First-principles data

vdW-DF2 gives the BH3 adsorption complex on clean W(110) (coverage 0.88 per nm², intact) a shortest bond from adsorbate B to surface W of 2.33 Å.